{"formula": "CoSb3", "sg": "Im-3", "case": "temperature: 300", "xc": "r2SCAN", "four-phonon scattering rate of heat-carrying phonons normalized to their total rate at 300 K (Boltzmann equation, r2SCAN functional) [%]": 4.0}
{"formula": "Ge2Te3", "sg": "P-31m", "case": "temperature: 300", "xc": "r²SCAN+rVV10", "four-phonon scattering rate of heat-carrying phonons normalized to their total rate at 300 K (Boltzmann equation, r2SCAN functional) [%]": 5.9, "phonon mean free path at which the normalized cumulative κL reaches 0.5 (BTE with r2SCAN, T = 300 K) [nm]": 31.0}